Task: estimate the GGA-PBEsol result for the (010) face of SrCuInSe3 (strontium copper indium selenide) (P2_1/m) (4.0 Å film).
Answer: surface energy per unit area 0.36 J/m2